First-principles data

- ordered Li2Zr0.5Ti0.5O3 [C2, monoclinic]: r2SCAN magnitude of C_Q(Ti) 2.86 MHz, Ti NQR frequency ν_NQR (highest line) 0.607 MHz